| Crystal | Symmetry | Case | Theory | Volume [Å³/atom] |
|---|---|---|---|---|
| AlBiCsH | P3m1 | - | r2SCAN | 30.5 |
| InOSc | R-3m | - | PBEsol | 17.2 |
| CoFeZr4 | I422 | - | PBEsol | 17.9 |
| ordered ZnSn0.5Si0.5As1.5P0.5 | P1 | - | PBEsol | 22.4 |
| GaAl2N3 | P4/nmm | -2.4% biaxial strain in the (110) plane | PET-OMat-S+D3(BJ) (machine-learned potential) | 8.4 |
| CaFH2Rb | P4/mmm | [100] axis strained uniaxially by -0.8% | PBEsol | 17.6 |
| ordered Rb0.25K0.5Na0.25Br | P2/m | - | PBEsol | 34.3 |
| Hf5C2Ge2Sn | R3m | - | HSE06 | 20.6 |